Calculated properties

| compound | case | theory | remark | result |
|---|---|---|---|---|
| breaking of the Zr-O bond in a cluster model of ZrO₂, Zr(OH)₃-OZr(OH)₃, on reaction with H₃PO₄ in the aqueous phase | 2 additional explicit waters, etchant concentration 1 mol/L, via initial coordination of the entering group to the metal | LC-ωPBE-D3(BJ)/SMD//B3LYP-D4 | this method missed its lab check; another path, with a much lower barrier, may be taken instead; the metal has fewer neighbors than in many solids, so may react far more easily than its film; the metal may hold too few waters; ωB97M-V's barriers on metals are below measured ones; forms with a further bridge, which can be much lower, were left out | Gibbs energy barrier at 25 °C (largest rise from the reactants or any minimum reached first) 48.4 kJ/mol; log10 of the Eyring rate per bond in s⁻¹ (25 °C, 1 mol/L of etchant) 4.3 |
| aqueous-phase F⁻ attack that cleaves the Si–N bond of the SiN_x model cluster Si(OH)₃-NHSiH₃ | extra explicit waters: 2, etchant: 1 M, mechanism: associative | ωB97M-V/C-PCM//B3LYP-D4 | this method missed its lab check; ωB97M-V's Si-N barriers are far below those from measured etch rates | Gibbs energy barrier at 25 °C (largest rise from the reactants or any minimum reached first) 57.4 kJ/mol; log10 of the Eyring rate per bond in s⁻¹ (25 °C, 1 mol/L of etchant) 2.7 |
| Ge–Ge bond cleavage by water in the Ge cluster model Ge(OH)₂F-GeH₃ in the aqueous phase | pure water, 3 explicit water molecules added, direct adduct-free alternative to the lowest pathway identified | LC-ωPBE-D3(BJ)/SMD//B3LYP-D4 | this method missed its lab check; a structure keeps a stray imaginary mode; ωB97M-V's barriers for Ge and SiGe are far above those from measured etch rates | Gibbs energy barrier at 25 °C (largest rise from the reactants or any minimum reached first) 179.7 kJ/mol |
| the aqueous oxidation of the Si-Ge bond of SiH(GeH3)(OH)-GeH3 (a cluster model of SiGe) by peracetic acid with HF | 3 further explicit waters, etchant at 1 mol/L, its parts already together, an alternative to the lowest path found, multistep oxidation | ωB97M-V/SMD//B3LYP-D4 | this method missed its lab check; ωB97M-V's barriers for Ge and SiGe are far above those from measured etch rates | Gibbs energy barrier at 25 °C (largest rise from the reactants or any minimum reached first) 88.2 kJ/mol |
| aqueous cleavage of the B-N bond of B(NH₂)₂-NHB(NH₂)₂ (a cluster model of boron nitride) by water, assisted by H₃PO₄ | extra explicit waters: 3, etchant: 1 M, mechanism: associative | LC-ωPBE-D3(BJ)/SMD//B3LYP-D4 | this method missed its lab check; probably overstates the barrier, as another protonated group would leave first | Gibbs energy barrier at 25 °C (largest rise from the reactants or any minimum reached first) 63.0 kJ/mol; log10 of the Eyring rate per bond in s⁻¹ (25 °C, 1 mol/L of etchant) 1.8 |
| HF₂⁻-induced Si–O bond scission in Si(CH₃)F₂–OSiH₃ (low-k OSG cluster model) in aqueous solution | extra explicit waters: 3, etchant: 1 M, mechanism: associative | LC-ωPBE-D3(BJ)/SMD//B3LYP-D4 | this method missed its lab check; the vibrations don't confirm a saddle | Gibbs energy barrier at 25 °C (largest rise from the reactants or any minimum reached first) 60.3 kJ/mol; log10 of the Eyring rate per bond in s⁻¹ (25 °C, 1 mol/L of etchant) 2.2 |
| breaking of the Si-O bond in a cluster model of SiGe, SiH₂(GeH₃)-OH, on reaction with H₃PO₄ in the aqueous phase | direct mechanism with no adduct intermediate, 3 additional explicit waters, etchant concentration 1 mol/L | PBE0-D3(BJ)/SMD//B3LYP-D4 | this method missed its lab check | Gibbs energy barrier at 25 °C (largest rise from the reactants or any minimum reached first) 63.4 kJ/mol; log10 of the Eyring rate per bond in s⁻¹ (25 °C, 1 mol/L of etchant) 1.7 |
| aqueous hydrolysis of the Si-O bond joining Si(OH)₃ and OSi(CH₃)₃ in a silylated-oxide or low-k-film cluster model, with water as the only reagent | +3 explicit H2O, pure H2O, associative, not the lowest path found | r2SCAN-D4/SMD//B3LYP-D4 | this method missed its lab check | Gibbs energy barrier at 25 °C (largest rise from the reactants or any minimum reached first) 88.0 kJ/mol |
| the aqueous cleavage of the Si-O bond of Si(OH)2F-OSi(OH)3 (a cluster model of SiO2) by HF | 2 further explicit waters, etchant at 1 mol/L, associative path | ωB97M-V/SMD//B3LYP-D4 | this method missed its lab check | Gibbs energy barrier at 25 °C (largest rise from the reactants or any minimum reached first) 42.1 kJ/mol; log10 of the Eyring rate per bond in s⁻¹ (25 °C, 1 mol/L of etchant) 5.4; log10 of the second-order Eyring rate constant per bond in L mol⁻¹ s⁻¹ (25 °C, dilute limit) 5.4 |
| NH₃-assisted hydrolysis of the Si–N bond in the silicon nitride cluster model Si(NHSiH₃)₂(NH₂)-NH₂ in aqueous solution | extra explicit waters: 3, etchant: 1 M, mechanism: associative | ωB97M-V/C-PCM//B3LYP-D4 | this method missed its lab check; ωB97M-V's Si-N barriers are far below those from measured etch rates | Gibbs energy barrier at 25 °C (largest rise from the reactants or any minimum reached first) 79.5 kJ/mol; log10 of the Eyring rate per bond in s⁻¹ (25 °C, 1 mol/L of etchant) -1.1 |
| F⁻-assisted Ge–Si bond oxidation by H₂O₂ in water for the GeH₃-SiH₃ cluster model of SiGe | 3 extra explicit H2O, preassociated etchant at 1 mol/L, multistep oxidation | ωB97M-V/C-PCM//B3LYP-D4 | this method missed its lab check; ωB97M-V's barriers for Ge and SiGe are far above those from measured etch rates | Gibbs energy barrier at 25 °C (largest rise from the reactants or any minimum reached first) 90.0 kJ/mol; log10 of the Eyring rate per bond in s⁻¹ (25 °C, 1 mol/L of preassociated etchant) -3.0 |
| aqueous-phase attack of the OH⁻ ion that cleaves the Si–N bond of Si(OH)₃-NHSi(NH₂)₃ (a cluster representing silicon nitride) | plus 3 explicit H2O, etchant conc. 1 M, proceeding associatively on a path other than the lowest found | LC-ωPBE-D3(BJ)/SMD//B3LYP-D4 | this method missed its lab check; ωB97M-V's Si-N barriers are far below those from measured etch rates | Gibbs energy barrier at 25 °C (largest rise from the reactants or any minimum reached first) 57.5 kJ/mol |
| aqueous scission of the indium–oxygen bond in In(OH)F(H₂O)-OIn(OH)₂(H₂O) (a molecular model for In₂O₃) by HF in the presence of H₃O⁺ | 3 additional explicit water molecules, 1 M preassociated etchant, incoming ligand binds to the metal first | ωB97M-V/C-PCM//B3LYP-D4 | this method missed its lab check; a structure keeps a stray imaginary mode; the metal has fewer neighbors than in many solids, so may react far more easily than its film; the metal may hold too few waters; ωB97M-V's barriers on metals are below measured ones; forms with a further bridge, which can be much lower, were left out | Gibbs energy barrier at 25 °C (largest rise from the reactants or any minimum reached first) 48.5 kJ/mol; log10 of the Eyring rate per bond in s⁻¹ (25 °C, 1 mol/L of preassociated etchant) 4.3 |
| aqueous reaction of NH₃ with Si(NHSiH₃)₃–NH₂ (a molecular model of silicon nitride) to cleave the Si–N linkage | extra explicit waters: 3, etchant: 1 M, mechanism: associative | r2SCAN-D4/SMD//B3LYP-D4 | this method missed its lab check; ωB97M-V's Si-N barriers are far below those from measured etch rates | Gibbs energy barrier at 25 °C (largest rise from the reactants or any minimum reached first) 66.9 kJ/mol; log10 of the Eyring rate per bond in s⁻¹ (25 °C, 1 mol/L of etchant) 1.1 |
| aqueous scission of the silicon–germanium bond in Si(GeH₃)₂(OH)-GeH₃ (a molecular model for SiGe) by HF in the presence of H₃O⁺ | microsolvated by 3 additional H2O, c(preassociated etchant) = 1 mol/L, associative path | r2SCAN-D4/SMD//B3LYP-D4 | this method missed its lab check; ωB97M-V's barriers for Ge and SiGe are far above those from measured etch rates | Gibbs energy barrier at 25 °C (largest rise from the reactants or any minimum reached first) 109.0 kJ/mol; log10 of the Eyring rate per bond in s⁻¹ (25 °C, 1 mol/L of preassociated etchant) -6.3 |
| breaking of the Ti-O bond in a cluster model of TiO₂, Ti(OH)₃-OTi(OH)₃, on reaction with H₃PO₄ in the aqueous phase | 1 further explicit water, etchant at 1 mol/L, an alternative to the lowest path found, a path on which the metal first binds the new group | ωB97M-V/SMD//B3LYP-D4 | this method missed its lab check; the metal has fewer neighbors than in many solids, so may react far more easily than its film; the metal may hold too few waters; ωB97M-V's barriers on metals are below measured ones; forms with a further bridge, which can be much lower, were left out | Gibbs energy barrier at 25 °C (largest rise from the reactants or any minimum reached first) 50.6 kJ/mol |
| aqueous cleavage of the Ge-Ge bond of GeH(OH)₂-GeH₃ (a cluster model of germanium) by acid hydrolysis with H₃O⁺ | plus 3 explicit H2O, etchant conc. 1 M, proceeding associatively on a path other than the lowest found | ωB97M-V/SMD//B3LYP-D4 | this method missed its lab check; probably too high, as the hydronium must stay beside the bond; ωB97M-V's barriers for Ge and SiGe are far above those from measured etch rates | Gibbs energy barrier at 25 °C (largest rise from the reactants or any minimum reached first) 194.0 kJ/mol |
| aqueous Ga(OH)F(H₂O)-NHGa(OH)₂(H₂O) + OH⁻ reaction (Ga–N cleavage, GaN cluster model) | 3 additional explicit water molecules, 1 M etchant, hydrolysis | PBE0-D3(BJ)/SMD//B3LYP-D4 | this method missed its lab check; the metal has fewer neighbors than in many solids, so may react far more easily than its film; the metal may hold too few waters; ωB97M-V's barriers on metals are below measured ones; forms with a further bridge, which can be much lower, were left out | Gibbs energy barrier at 25 °C (largest rise from the reactants or any minimum reached first) 56.3 kJ/mol; log10 of the Eyring rate per bond in s⁻¹ (25 °C, 1 mol/L of etchant) 2.9 |
| silicon nitride wet-etch step in which H2O cleaves the Si-N bond of the model cluster Si(NH₂)₃-NH₂ in aqueous solution | etchant at 1 mol/L, no additional explicit waters, associative path other than the lowest found | LC-ωPBE-D3(BJ)/SMD//B3LYP-D4 | this method missed its lab check; ωB97M-V's Si-N barriers are far below those from measured etch rates | Gibbs energy barrier at 25 °C (largest rise from the reactants or any minimum reached first) 99.6 kJ/mol |
| breaking of the W-O bond in a cluster model of WO₃, WO₂(OH)-OWO₂OH, on reaction with HF in the aqueous phase | explicit solvation by 2 extra H2O, etchant conc. 1 M, alternate mechanism to the lowest found, via initial addition of the new ligand to the metal | ωB97M-V/SMD//B3LYP-D4 | this method missed its lab check; the vibrations don't confirm a saddle; the metal has fewer neighbors than in many solids, so may react far more easily than its film; the metal may hold too few waters; ωB97M-V's barriers on metals are below measured ones; forms with a further bridge, which can be much lower, were left out | Gibbs energy barrier at 25 °C (largest rise from the reactants or any minimum reached first) 47.6 kJ/mol |
| aqueous cleavage of the Si-Ge bond of Si(OH)-Ge at a corner of a ten-atom cage cut from silicon and capped with H, as on a (111) face, with Si elsewhere (a cluster model of SiGe) by water | microsolvated by 3 additional waters, in pure water, direct adduct-free channel | LC-ωPBE-D3(BJ)/SMD//B3LYP-D4 | this method missed its lab check; ωB97M-V's barriers for Ge and SiGe are far above those from measured etch rates | Gibbs energy barrier at 25 °C (largest rise from the reactants or any minimum reached first) 90.3 kJ/mol; log10 of the Eyring rate per bond in s⁻¹ (25 °C, in pure water) -3.0 |
| hydrolytic cleavage of Si(CH₃)₃-OH (model cluster for low-k SiOCH) at its Si–O bond with the aid of H₃PO₄ in aqueous medium | with 3 extra explicit water molecules and 1 M etchant, via a direct route with no adduct, other than the lowest route identified | PBE0-D3(BJ)/SMD//B3LYP-D4 | this method missed its lab check | Gibbs energy barrier at 25 °C (largest rise from the reactants or any minimum reached first) 85.9 kJ/mol |
| cleavage of the Si–O bond in the Al silicate model cluster SiF₃-OAl(OH)₂(H₂O) by aqueous H₃PO₄ | extra explicit waters: 3, etchant: 1 M, mechanism: associative | ωB97M-V/C-PCM//B3LYP-D4 | this method missed its lab check; the metal has fewer neighbors than in many solids, so may react far more easily than its film; the metal may hold too few waters; forms with a further bridge, which can be much lower, were left out | Gibbs energy barrier at 25 °C (largest rise from the reactants or any minimum reached first) 47.3 kJ/mol; log10 of the Eyring rate per bond in s⁻¹ (25 °C, 1 mol/L of etchant) 4.5 |
| breaking of the Sn-O bond in a cluster model of SnO, Sn(OH)-OSnOH, on reaction with HF in the aqueous phase | 3 additional explicit waters, etchant concentration 1 mol/L, via initial coordination of the entering group to the metal | ωB97M-V/C-PCM//B3LYP-D4 | this method missed its lab check; rough, as its top isn't a saddle; the metal has fewer neighbors than in many solids, so may react far more easily than its film; the metal may hold too few waters; ωB97M-V's barriers on metals are below measured ones; forms with a further bridge, which can be much lower, were left out | Gibbs energy barrier at 25 °C (largest rise from the reactants or any minimum reached first) 33.3 kJ/mol; log10 of the Eyring rate per bond in s⁻¹ (25 °C, 1 mol/L of etchant) 7.0 |